{"compound": "BaMo3O10", "space_group": "P2_1/c, #14", "system": "Ba vacancy hopping, ion charge: 2, path: the easiest", "method": "HSE06 on a learned potential's paths", "E_mig [eV]": 1.86}
{"compound": "AlN", "system": "N vacancy hopping, q = +3", "method": "DFT-HSE06", "remark": "not checked against measurements", "migration barrier for a second-nearest-neighbor hop of 3.11 Å [eV]": 3.14}
{"compound": "Si3N4", "system": "C migration by the interstitial mechanism, β-phase, charge -2", "method": "CCSD(T) embedded in RPA+", "remark": "this method missed its lab check", "migration energy barrier in the [0 0 1] direction [eV]": 1.72}
{"compound": "3C-SiC", "system": "interstitial Br (Br_{i}) diffusion, q = -1", "method": "RPA+ on r2SCAN's orbitals", "remark": "The final single points moved r2SCAN's barrier by -0.14 eV, so it depends on the k-points, or on which electronic state a run finds; r2SCAN's gap at that k-point is only 0.42 eV in one structure, and the RPA is unsure at small gaps; this method missed its lab check", "3D migration barrier [eV]": 1.21}
{"compound": "corundum Al2O3", "system": "interstitial Li (Li_{i}) diffusion, q = +1", "method": "RPA+ on r2SCAN's orbitals", "remark": "this method missed its lab check", "(0 0 1) in-plane migration barrier [eV]": 2.71}
{"compound": "monoclinic ZrO2", "system": "interstitial La (La_{i}) diffusion, q = +3", "method": "RPA+ on HSE06's orbitals", "remark": "this method missed its lab check", "migration energy barrier in the [1 -1 0] direction [eV]": 2.16}
{"compound": "MgO", "system": "As migration by the interstitial mechanism, rock-salt, charge -1", "method": "RPA+ on r2SCAN's orbitals", "remark": "this method missed its lab check", "3D migration barrier [eV]": 1.03}
{"compound": "β-Ga2O3", "space_group": "C2/m, #12", "system": "Hf–vacancy pair moving on the Ga sublattice, q = -2", "method": "DFT-r2SCAN", "remark": "r2SCAN's barrier changed by -0.35 eV from the smaller supercell to the larger, so it may not be converged in the cell's size", "energy barrier for migration along [0 1 0] [eV]": 2.43, "highest transition state energy for dopant hopping [eV]": 2.43, "diffusion barrier in the (0 0 1) plane (upper limit) [eV]": 3.25, "three-dimensional diffusion barrier (upper limit) [eV]": 3.85}